Calculated properties

[r²SCAN] Co₇V₃ (C2/m): V 3d contribution to N(E_F) in states per eV per V atom = 0.52, Co 3d contribution to N(E_F) in states per eV per Co atom = 0.69
[r²SCAN] TiCrAgS₄ (P2/m): effective electron mass in the b direction = 0.25 m_e, electron effective mass at 3° from [101] = 0.56 m_e, electron effective mass at 2° from [10−1] = 18 m_e